First-principles data

At the DFT (PBEsol) level, K4In4Po3Te (Cm) shows an E_form of -0.55 eV/atom. At the BLYP level, hexagonal NaMg5 (P6/mmm) shows an E_form of 0.04 eV/atom.